1. Hf3SSe3Te2 [P3m1]: BEEF-vdW electronic DOS in a window of about ±0.2 eV centered on the Fermi energy 0.229 states/eV per atom
2. B3N2P [Imm2], +3.6% biaxial strain in the (100) plane: DFT (PBEsol) minimum optical phonon frequency ω<sub>min</sub> at the Γ point (imaginary modes negative) 360.2 1/cm
3. Al5B2P2As5 [R3m]: DFT-LDA calculated direct gap E<sub>g</sub>,dir 0.403 eV
4. Ag<sub>2</sub>AuSc [#139]: HISS volume 18.1 Å³ per atom
5. RhScTe [#216], (001) in-plane biaxial strain of +1.5%: HSE06 hybrid DFT volume 20.7 Å³ per atom
6. PtSn<sub>2</sub>S<sub>3</sub>Se<sub>3</sub> [#8], P = 1 GPa: rVV10 volume 23.0 Å³ per atom
7. 4H-germanium, initial symmetry P63/mmc: HSE06 hybrid DFT calculated VBM–CBM gap 0.63 eV
8. L12 AgPd<sub>3</sub>: MN12-SX (remark: doubtful) average electron speed at the Fermi level 6.036 10⁵ m/s